Calculated properties

We ran PBEsol on rescaled r2SCAN geometries on a Brᵢ center in pentatitanium trisilicide (P6₃/mcm, hexagonal) (at 1 bar Br₂, assuming no compound formation) (remark: not checked against measurements) and found that its common logarithm of the equilibrium Br-to-host atom ratio in solid solution at 800 °C is -3.0.
We ran PBEsol on rescaled r2SCAN geometries on a Brᵢ center in zirconium nitride (Fm-3m, cubic) (kick-out configuration with Br on the N site, in equilibrium with 1 bar Br₂, provided no compound precipitates) (remark: not checked against measurements; the small cell strains the interstitial, raising its energy) and found that its common logarithm of the equilibrium Br-to-host atom ratio in solid solution at 100 °C is -125.2, its common logarithm of the equilibrium Br-to-host atom ratio in solid solution at 400 °C is -71.5 and its common logarithm of the equilibrium Br-to-host atom ratio in solid solution at 800 °C is -46.5.
When a Brᵢ center in OsAl (Pm-3m, cubic) (HBr/H₂ atmosphere at 1 bar per gas, in the absence of compound formation) is calculated with PBEsol on rescaled r2SCAN geometries (remark: not checked against measurements; the small cell strains the interstitial, raising its energy), the common logarithm of the equilibrium Br-to-host atom ratio in solid solution at 100 °C is -118.0, the common logarithm of the equilibrium Br-to-host atom ratio in solid solution at 400 °C is -67.9 and the common logarithm of the equilibrium Br-to-host atom ratio in solid solution at 800 °C is -44.5.